Simulation summary

Q: What does rev-vdW-DF2//r2SCAN+rVV10 give for atomic O adsorbed on fluorinated α-Al2O3(0001), with 15.3 bridging F per nm² (coverage of 0.73 × 10¹⁴ cm⁻²) (remark: not checked against measurements; at best metastable, as a reacted form is lower in r2SCAN+rVV10)?
A: The adsorption energy (negative if bound) is -0.08 eV and the adsorption energy (against half a free O2 molecule) is 3.00 eV.